Computed values

According to r2SCAN, the Y3Zr2Sn2Sb(110) surface [Cmcm] (remark: on (110), C next to Zr, H to Y and Zr) has a dissociative adsorption barrier of gas-phase CH4 (r2SCAN) of 0.42 eV, a r²SCAN barrier height ΔE‡ for dissociating adsorbed CH4 of 0.50 eV and a r2SCAN saddle-point energy for CH4 dissociation of 0.42 eV.
According to r2SCAN, the (110) surface of ZrRuTe [F-43m] (remark: on (110), C next to Ru and Zr, H to Ru) has a dissociative adsorption barrier of gas-phase CH4 (r2SCAN) of 0.32 eV, a r²SCAN barrier height ΔE‡ for dissociating adsorbed CH4 of 0.58 eV and a r2SCAN saddle-point energy for CH4 dissociation of 0.32 eV.
At the r2SCAN level, the Sc2CoGa(001) surface [P4/mmm] (remark: on the Sc side of (001), next to Sc) shows a dissociative adsorption barrier of gas-phase CH4 (r2SCAN) of 0.71 eV and a r2SCAN saddle-point energy for CH4 dissociation of 0.71 eV.
According to r2SCAN, the Ir2ZnB2(103) surface [I4/mmm] (remark: on (103), next to Ir) has a dissociative adsorption barrier of gas-phase CH4 (r2SCAN) of 0.81 eV and a r2SCAN saddle-point energy for CH4 dissociation of 0.81 eV.
According to r2SCAN, the LiMgScNb6O11(001) surface [P2_1/m] (remark: on (001), C next to Sc, H to O and Sc) has a dissociative adsorption barrier of gas-phase CH4 (r2SCAN) of 0.24 eV, a r²SCAN barrier height ΔE‡ for dissociating adsorbed CH4 of 0.56 eV and a r2SCAN saddle-point energy for CH4 dissociation of 0.24 eV.
At the r2SCAN level, the Zn2TaN3(010) surface [Cmc2_1] (remark: on (010), with the saddle 0.19 eV below the gas) shows a dissociative adsorption barrier of gas-phase CH4 (r2SCAN) of 0.00 eV.
According to r2SCAN, the (101) surface of La4Os [I41/amd] (remark: on (101), C next to La, H to La and Os) has a dissociative adsorption barrier of gas-phase CH4 (r2SCAN) of 0.72 eV, a r²SCAN barrier height ΔE‡ for dissociating adsorbed CH4 of 0.85 eV, a r2SCAN saddle-point energy for CH4 dissociation of 0.72 eV and an E_ads(dissociated CH4, adjacent fragments, r2SCAN) of -0.54 eV.
At the r2SCAN level, the NbNi4Cu4InGa6(110) surface [P-43m] (remark: on the NbNi2Cu2InGa2 side of (110), C next to Nb, H to Nb and Ni) shows a dissociative adsorption barrier of gas-phase CH4 (r2SCAN) of 0.28 eV, a r²SCAN barrier height ΔE‡ for dissociating adsorbed CH4 of 0.64 eV and a r2SCAN saddle-point energy for CH4 dissociation of 0.28 eV.
At the r2SCAN level, the Zr3N4(100) surface [I4_132] (remark: on (100), C next to Zr, H to N and Zr) shows a dissociative adsorption barrier of gas-phase CH4 (r2SCAN) of 0.76 eV, a r²SCAN barrier height ΔE‡ for dissociating adsorbed CH4 of 0.94 eV and a r2SCAN saddle-point energy for CH4 dissociation of 0.76 eV.
At the r2SCAN level, the Ni12In6TaTe12(010) surface [P2_1/m] (remark: on the Ta side of (010), next to Ta) shows a dissociative adsorption barrier of gas-phase CH4 (r2SCAN) of 0.34 eV, a r²SCAN barrier height ΔE‡ for dissociating adsorbed CH4 of 0.80 eV, a r2SCAN saddle-point energy for CH4 dissociation of 0.34 eV and an E_ads(dissociated CH4, adjacent fragments, r2SCAN) of -0.82 eV.
At the r2SCAN level, the Co2GaSb(100) surface [C2/m] (remark: on (100), next to Co) shows a dissociative adsorption barrier of gas-phase CH4 (r2SCAN) of 0.34 eV, a r²SCAN barrier height ΔE‡ for dissociating adsorbed CH4 of 0.63 eV, a r2SCAN saddle-point energy for CH4 dissociation of 0.34 eV and an E_ads(dissociated CH4, adjacent fragments, r2SCAN) of 0.14 eV.
At the r2SCAN level, the Er10ZrCoNi7Bi11(001) surface [P1] (remark: on the first side of (001), with the saddle 0.02 eV below the gas) shows a dissociative adsorption barrier of gas-phase CH4 (r2SCAN) of 0.00 eV.
At the r2SCAN level, the orthorhombic IrSi(011) surface (remark: on (011), C next to Si, H to Ir and Si) shows a dissociative adsorption barrier of gas-phase CH4 (r2SCAN) of 1.02 eV, a r²SCAN barrier height ΔE‡ for dissociating adsorbed CH4 of 1.08 eV and a r2SCAN saddle-point energy for CH4 dissociation of 1.02 eV.
At the r2SCAN level, the TiSi39C40(010) surface [Pm] (remark: on the SiC side of (010), C nearest to Si, H to C) shows a dissociative adsorption barrier of gas-phase CH4 (r2SCAN) of 0.37 eV, a r²SCAN barrier height ΔE‡ for dissociating adsorbed CH4 of 0.47 eV and a r2SCAN saddle-point energy for CH4 dissociation of 0.37 eV.
At the r2SCAN level, the Sc5Pt3(0001) surface [P6_3/mcm] (remark: on (0001), C next to Sc, H to Pt and Sc) shows a dissociative adsorption barrier of gas-phase CH4 (r2SCAN) of 0.52 eV, a r²SCAN barrier height ΔE‡ for dissociating adsorbed CH4 of 0.77 eV and a r2SCAN saddle-point energy for CH4 dissociation of 0.52 eV.
At the r2SCAN level, the ThNiIrGa2(112) surface [P4/nmm] (remark: on (112), C next to Th, H to Ir and Th) shows a dissociative adsorption barrier of gas-phase CH4 (r2SCAN) of 0.84 eV, a r²SCAN barrier height ΔE‡ for dissociating adsorbed CH4 of 1.09 eV, a r2SCAN saddle-point energy for CH4 dissociation of 0.84 eV and an E_ads(dissociated CH4, adjacent fragments, r2SCAN) of 0.28 eV.